First-principles data

Within HSE06 hybrid DFT, R-Nb$_{2}$O$_{5}$ (biaxially strained by -1.5% in the (100) plane) is found to have an average electron effective mass of 0.58 m_e. As measured, Nb2O5 (α) has an electron mass of 4 m_e (oxygen-deficient, n-type, Seebeck effect).
tetragonal Ba$_{2}$Zn$_{7}$Cd (P$\bar{4}$m2, #115) ([110] axis strained uniaxially by -2%) was studied in r2SCAN meta-GGA, where its density of states within about 0.2 eV of the Fermi energy equals 0.646 states/eV per atom, its elastic strain energy equals 0.029 meV per atom and its longitudinal stress in uniaxial tension (+) or compression (−) equals -0.163 GPa.
SO2 (Aea2) (+0.8% uniaxial strain along [100]) was studied in B1WC, where its theoretical VBM–CBM gap equals 4.40 eV.
Within HSE06+D3, monoclinic C$_{28}$H$_{16}$N$_{2}$ (C2/c, #15) (at 1.5 GPa) is found to have a maximum first-shell bond length around carbon of 1.425 Å and a volumetric change of -9.776 %.
rhombohedral Au$_{6}$In$_{5}$Bi (R32, #155) ([1$\bar{1}$00] axis strained uniaxially by +4.5%) was studied in HSE12 (remark: doubtful), where its elastic strain energy equals 5.270 meV per atom.
Within r2SCAN meta-GGA, monoclinic TaNb$_{2}$MoC$_{4}$ (Cm, #8) (shear strain of +1.8% between the [100] and [010] directions) is found to have a theoretical VBM–CBM gap of 0.00 eV.
Within HSE06@PBE, orthorhombic Mg$_{3}$CdF$_{8}$ (Cmmm, #65) is found to have a theoretical E$_{g}$^dir of 7.467 eV.
tetragonal Ca$_{4}$Zn$_{2}$N$_{2}$BiSb (P4/mmm, #123) (P4/mmm ordered phase, 100% dissimilar pairs) was studied in DFT-LDA, where its density of states within about 0.4 eV of the Fermi energy equals 0.129 states/eV per atom.
orthorhombic Ba$_{3}$SiAlSn$_{2}$ (Imm2, #44) was studied in BEEF-vdW, where its V/N equals 35.1 Å3/atom.
Within r2SCAN meta-GGA, orthorhombic Mn$_{2}$CoSi$_{3}$ (Cmmm, #65) (under uniaxial strain of +4.5% in the [100] direction, other dimensions fixed) is found to have an average nearest-neighbor distance of 2.429 Å, a shortest Co–neighbor distance in the first coordination shell of 2.419 Å and a maximum first-shell bond length around cobalt of 2.578 Å.
orthorhombic TaCo$_{3}$ (Pmmn, #59) was studied in r2SCAN meta-GGA, where its aggregate compressional wave velocity V$_{P}$ equals 5.244 km s⁻¹, its isotropic aggregate V$_{S}$ equals 2.709 km s⁻¹ and its θ$_{D}$ from the mean sound velocity equals 391.9 K.
Within PET-OMAD-S (machine-learned potential), rhombohedral Ca$_{2}$SbTaO$_{6}$ (R$\bar{3}$, #148) (at 6 GPa) is found to have a softest optical mode frequency at q = 0 (negative if unstable) of -52.06 cm^-1.
MoP (P-6m2) (+2.4% shear strain between [11-20] and [0001]) was studied in PET-MAD-S 1.6 (machine-learned potential), where its elastic strain energy equals 3.973 meV per atom and its σ$_{shear}$ equals 3.666 GPa.
rhombohedral In$_{7}$NP$_{3}$As$_{3}$ (R3m, #160) was studied in SevenNet-0 (machine-learned potential), where its formation energy equals -0.08 eV per atom.
Within N12, tetragonal VCuCd$_{2}$ (P4/mmm, #123) (at the lattice parameters of VCuGa$_{2}$) (remark: doubtful: a control may not isolate what it is meant to, or may not be quite as described) is found to have a compression modulus of 271 GPa.
Within r2SCAN meta-GGA, orthorhombic TiVNiSi$_{3}$ (Amm2, #38) (at the lattice parameters of TiNbNiSi$_{3}$) is found to have a density of states within about 0.2 eV of the Fermi energy of 0.635 states/eV per atom.
Within rev-vdW-DF2, trigonal Ge$_{2}$Sb$_{2}$Se$_{5}$ (P$\bar{3}$m1, #164) ([1$\bar{1}$00] axis strained uniaxially by -0.5%) is found to have an elastic strain energy of 0.143 meV per atom and a longitudinal stress in uniaxial tension (+) or compression (−) of -0.315 GPa.
orthorhombic CoPd$_{3}$ (Cmmm, #65) was studied in MS0 (remark: doubtful: the cell isn't fully relaxed), where its net spin moment equals 0.81 μB/atom. When CoPd3 (phase not stated) is measured, the saturation moment per atom is 0.85 μB (extrapolated to 0 K and infinite field, magnetic induction).
orthorhombic Fe$_{14}$CoCd (Cmmm, #65) (+2.4% (001) biaxial strain, out-of-plane dimension fixed) was studied in r2SCAN meta-GGA, where its theoretical VBM–CBM gap equals 0.00 eV.
Within MS0, orthorhombic YPdGeSi (Cmcm, #63) (biaxially strained by +0.5% in the (010) plane) is found to have a density of states within about 0.2 eV of the Fermi energy of 0.287 states/eV per atom.
Within DFT (PBEsol), rhombohedral ScBi$_{2}$FeO$_{6}$ (R$\bar{3}$, #148) (at the lattice parameters of TiBi$_{2}$FeO$_{6}$) (remark: doubtful: the cells may be in different spin or electronic states, so their differences needn't come from the stated change) is found to have a maximum spin magnetic moment on a single atom of 0.904 μB.
Pb5HgSSe5 (R3) was studied in PET-MAD-S 1.6 (machine-learned potential), where its softest optical mode frequency at q = 0 (negative if unstable) equals -31.20 cm^-1.
Within HSE06+D3, orthorhombic C$_{13}$H$_{16}$Ru (P2$_{1}$2$_{1}$2$_{1}$, #19) (at 2 GPa) is found to have a theoretical E$_{g}$^dir of 4.250 eV.
cubic FeRu$_{7}$ (Fm$\bar{3}$m, #225) (at the lattice parameters of TiRu$_{7}$) was studied in DFT (PBEsol), where its net spin moment equals 0.20 μB/atom.